First-principles data

formula, symmetry, case, method, remark, result
CH3C(CH3)NH on Al-terminated Al3Ta(110), -, -, optB88-vdW//rev-vdW-DF2, the same calculation in rev-vdW-DF2 missed its lab check, "adsorption energy (negative if bound) -1.30 eV; formation energy (against CH4(g), NH3(g) and H2(g)) 1.78 eV"
amorphous In-Ga-Zn oxide (In:Ga:Zn = 4:1:1), -, "In atom (neighbours O at 2.01, 2.06, 2.20, 2.22 and 2.36 Å; nearest metal In at 3.08 Å; 2.27 Å from the defect) at an O vacancy (charge +1; the missing O was bonded to 1 In, 1 Ga and 2 Zn; nearest metals Ga at 1.8 Å, In at 2.3 Å, Zn at 2.3 Å, Zn at 2.5 Å and Zn at 3.4 Å)", r2SCAN meta-GGA, not checked against measurements; a learned potential made the glass; it may ionize in a larger cell; this method's Ga and In couplings were 30 to 70% too small in two measured radicals; the isotropic part lacks core polarization; this form is never the stable one in HSE06, isotropic ¹¹⁵In hyperfine coupling 221 MHz; principal ¹¹⁵In hyperfine value (smallest in size) 199 MHz; principal ¹¹⁵In hyperfine value (middle in size) 203 MHz; principal ¹¹⁵In hyperfine value (largest in size) 260 MHz
HfCl4 adsorbed on the clean TiN(100) surface, -, "coverage 0.86 per nm², intact", rev-vdW-DF2, the same calculation in r2SCAN+rVV10 missed its lab check, adsorption energy (negative if bound) -3.20 eV
bare (100)-oriented silicon surface with asymmetric dimers in a primitive (2×2) pattern, -, "Cl atom (in C2H6ClSi; bonded to Si) of reacted SiMe2Cl2 (split into C2H6ClSi (on Si) and Cl (on Si)), coverage 0.85 per nm²", PBEsol ΔSCF on r2SCAN+rVV10 geometries, not checked against measurements; other products may be lower, core-level Cl 2p3/2 binding-energy shift (relative to Cl bonded to Si in gaseous SiMe2Cl2) -1.48 eV
zinc blende gallium(III) arsenide, -, "chlorine substitutional on arsenic (Cl_As), in its lowest form at each charge", r2SCAN meta-GGA, -, "relaxation volume (charge +2, Fermi level at the valence band top) 12.7 Å³; relaxation volume (charge +2, Fermi level at the conduction band bottom) 48.1 Å³; slope of the formation energy with tensile biaxial strain in the (001) plane (charge +2, Fermi level at the valence band top) -66 meV/%; slope of the formation energy with tensile strain under uniaxial stress along [110] (charge +2, Fermi level at the valence band top) -32 meV/%"
the gas-phase dissociation Mo(cod)(CO)3⁻ → Mo(CO)3⁻ + cod, -, "cod: 1,5-cyclooctadiene", ωB97M-V//ωB97X-D3(BJ), not checked against measurements, dissociation energy at 0 K 2.56 eV
aqueous-phase ligand substitution step [Hf(OH)6]²⁻ + C2H4O2 ⇄ [Hf(C2H3O2)(OH)5]²⁻ + H2O, -, "ligand, in any protonation state: acetate", r2SCAN-D4/SMD//B3LYP-D4 with no outer waters, "not checked against measurements, and ωB97M-V/SMD's mean absolute error on binding constants is 8.1 log units", log10 of the equilibrium constant at 25 °C 6.4
formation of Pt(CH2)(CH3)(CO)2 and H2 from Pt(CH3)2(CO)2 and a free H atom via gas-phase abstraction, -, -, transition-state theory with Eckart tunneling on CCSD(T)//ωB97X-D3(BJ), "not checked against measurements; its basis overbinds saddles with such heavy atoms, so the barrier is probably too low", "log10 of the rate constant in cm³ molecule⁻¹ s⁻¹ (100 °C, high-pressure limit) -14.6; log10 of the rate constant in cm³ molecule⁻¹ s⁻¹ (200 °C, high-pressure limit) -13.9; log10 of the rate constant in cm³ molecule⁻¹ s⁻¹ (300 °C, high-pressure limit) -13.3; log10 of the rate constant in cm³ molecule⁻¹ s⁻¹ (400 °C, high-pressure limit) -12.9"
amorphous In-Ga oxide (In:Ga = 3:1), -, "O atom (bonded to 3 In and 1 Ga; to 4 In without the defect; 3.76 Å from the defect) at an O vacancy (charge +2; the missing O was bonded to 3 In and 1 Ga; nearest metals Ga at 1.9 Å, In at 2.3 Å, In at 2.5 Å, In at 2.5 Å and In at 3.4 Å)", LAK on r2SCAN geometries, such values missed their lab check; a learned potential made the glass; includes a lasting rearrangement of the glass, quadrupole coupling C_Q of ¹⁷O 3.34 MHz
quartz (silicon dioxide), "P3221, no. 154", "magnesium substitutional on silicon next to a hydrogen interstitial (Mg_Si–H_i), net spin 0 μB at charge +1 and 1 μB at charge 0, in a metastable form at charge +1", HSE06 hybrid DFT, "it has rearranged away from the named sites; a lower electronic state was found; one vibration describes it poorly; such barriers missed their lab check, and real ones can be far lower", classical capture barrier from the configuration-coordinate curves (hole capture at charge 0) 0.71 eV
PtGa, P213, r2SCAN structure, LAK + Boltzmann transport with a constant relaxation time, the same calculation in r2SCAN missed its lab check on Hall coefficients for a constant mean free path, ordinary weak-field Hall coefficient at 295 K (negative if electron-like) 7.01 ×10⁻¹⁰ m³/C
wurtzite gallium(III) nitride, "P63mc, no. 186", "gallium vacancy next to a nitrogen vacancy (V_Ga–V_N), charge +2, spin 1, about Cs symmetry, nucleus: Ga with 4 N at 1.87 to 1.97 Å, 4.67 Å from the atom with the most spin", PBEsol on HSE06 geometries, the isotropic part lacks core polarization, isotropic ⁶⁹Ga hyperfine coupling a -17.4 MHz; axial ⁶⁹Ga hyperfine coupling b (A∥ = a + 2b) 1.58 MHz
"loss of one H atom from adsorbed SiH(CH3)2 to the Ni(111) surface, leaving Si(CH3)2* and H*", -, -, rev-vdW-DF2, this method missed its lab check, activation barrier from the adsorbed reactant 0.01 eV
amorphous Al2O3 surface at a coverage of 7.2 OH per nm², -, "surface O atom (bonded to 3 Al, and to Hf of the adsorbate; 1.8 Å below the adsorbate-free surface's top heavy atom) beside intact adsorbed HfCl4, coverage 0.90 per nm²", r2SCAN+rVV10, "one small patch, and a learned potential made the glass; the surface is metastable, as it has a lower form; a bond of the surface opens", shortest bond length O-Al 1.85 Å; longest bond length O-Al 1.97 Å; bond length O-Hf (to the adsorbate) 2.31 Å
orthorhombic Hf0.5Zr0.5O2(100)/amorphous SiO2 stack, -, Si atom (bonded to 4 O at 1.60 to 1.68 Å; 2.3 Å from the defect's centre; 2.9 Å into the amorphous SiO2 from the interface) at an O vacancy (charge +2; 4.6 Å into the amorphous SiO2 from the interface) in a stack, PBEsol ΔSCF on HSE06 geometries, atoms' shifts narrowly missed their lab check; one small model of the interface; the alloy is an ordered stand-in; atoms move off their sites; the frozen core made Si's shifts 12% too large in test molecules, core-level Si 2p binding-energy shift (relative to the same atom without the defect) 0.44 eV; initial-state part of the Si 2p shift (relative to the same atom without the defect) 0.60 eV; final-state (screening) part of the Si 2p shift (relative to the same atom without the defect) -0.16 eV
NiSi (nickel monosilicide), "Pnma, no. 62", "MnP-type structure, axes b < a < c, in compression along [001], other stresses relaxed", DFT (PBEsol), "not well converged with the k-mesh, so an early peak may not be real", true compressive stress (at 0.8% compressive strain) 1.11 GPa; true compressive stress (at 2% compressive strain) 2.63 GPa; true compressive stress (at 4% compressive strain) 5.06 GPa; true compressive stress (at 6% compressive strain) 7.18 GPa; true compressive stress (at 7.4% compressive strain) 7.56 GPa; true compressive stress (at 8% compressive strain) 7.51 GPa
clean (110) surface of tungsten, -, "reaction HfCl4 → HfCl3* + Cl* at a full inhibitor layer of butanethiol (bound by BuSH → C4H9* + S* + ½ H2; 2.7 per nm²), less one molecule per cell,, 1.48 nm² cell", r2SCAN+rVV10, an unconfirmed saddle, reacting Hf-Cl distance at the transition state 2.91 Å; reacting Cl-W distance at the transition state 2.93 Å
rock-salt AlN with 6.25% Si substitution and 2.08% compensating cation vacancies (both per cation site), -, "stress-free, one quasi-random Al44Si3N48 cell", DFT-LDA, not checked against measurements, lattice constant a 4.001 Å
clean Mo(110) surface after uptake of 14.3 Cl atoms/nm², -, "reaction HCl(g) → Cl(surface) + 1/2 H2(g), 0.84 nm² cell", RPBE//r2SCAN+rVV10, "r2SCAN+rVV10 missed its lab check; a rebuilt layer, which a real surface needn't reach", mean reaction energy (from zero up to this coverage) -0.70 eV
gaseous Mg(NH2)2, -, name: diamidomagnesium, B2GP-PLYP-D3(BJ)//ωB97X-D3(BJ), not checked against measurements, vertical ionization energy 8.63 eV; adiabatic ionization energy 8.51 eV; adiabatic electron affinity 0.16 eV; anion vertical detachment energy 0.71 eV
Rh, Fm-3m, "free-standing 1.76 nm thick (111) film, 8 atomic layers", RPBE on rescaled r2SCAN geometries, not checked against measurements; the relaxation wasn't fully converged, excess energy over the bulk crystal (0 K) 0.179 eV/atom; excess energy per nominal surface area (0 K) 1.79 J/m²
asymmetric 33.6° grain boundary (-2 -13 5)/(-3 -3 2) (Σ33) in bcc Nb, -, -, PBEsol + Landauer transport, the same calculation in r2SCAN missed its lab check; a form of nearly equal energy has another resistance, specific resistance 0.549 fΩ m²; mean electron reflection probability (incident from the (-2 -13 5) grain) 51.6 %; mean electron reflection probability (incident from the (-3 -3 2) grain) 50.7 %; Landauer conductance per area 0.9316 ×10¹⁵ S/m²
a-Si3N4 surface bearing 4.3 NH2 groups and 4.3 NH groups per nm², -, "reaction Mo(CO)6 → MoC6O6(NH2)* (in which the surface's Si-N bond parts, with what it took from the surface in brackets) at a full inhibitor layer of benzenethiol (bound by PhSH + NH2* → C6H5S* + NH3; 3.4 per nm²), less one molecule per cell,, 1.16 nm² cell", r2SCAN+rVV10, not checked against measurements; its edge-sharing tetrahedra may be unusually reactive; one patch of a glass that a learned potential made; the slab has a lower form, "transition-state energy (relative to the separated reactants) 1.08 eV; activation barrier (from the adsorbed state) 1.57 eV; shift of the transition-state energy by the inhibitor (inhibited less uninhibited surface, each at its best site) 0.09 eV; reaction energy (from the separated reactants to the adsorbed products) -0.37 eV"
Ag5 cluster adsorbed on the clean (-111) surface of monoclinic HfO2, -, lowest flat-lying form, r2SCAN+rVV10, -, shortest Ag-Ag distance within the cluster 2.61 Å; shortest distance to a surface O atom 2.28 Å; net Bader charge on the cluster 0.15 e; net Hirshfeld spin moment on the cluster 0.7 μB; adhesion energy against the free cluster frozen in this shape (positive if bound) 3.22 eV